- Ta(OH)I$_{4}$ + H$_{2}$O → Ta(OH)$_{2}$I$_{3}$ + HI (gas-phase protonolysis): ωB97X-D3(BJ) Ta-I distance (reacting bond in the first reactant) 2.66 Å, Ta-I Mayer bond order (reacting bond in the first reactant) 1.11, Hirshfeld charge on the Ta in the first reactant 0.45 e, H-O distance (reacting bond in the second reactant) 0.96 Å, H-O Mayer bond order (reacting bond in the second reactant) 1.00
- TaBr$_{3}$I$_{2}$ + HI → TaBr$_{2}$I$_{3}$ + HBr (gas-phase protonolysis): ωB97X-D3(BJ) Ta-I distance (new bond in the first product) 2.61 Å, Ta-I Mayer bond order (new bond in the first product) 1.26, Hirshfeld charge on the Ta in the first product 0.39 e, H-Br distance (new bond in the second product) 1.42 Å, H-Br Mayer bond order (new bond in the second product) 0.99